Simulation summary

## Ba2Ag5LaSe5S (Cm, No. 8)
r2SCAN+rVV10 results
average volume per atom: 25.6 Å³/atom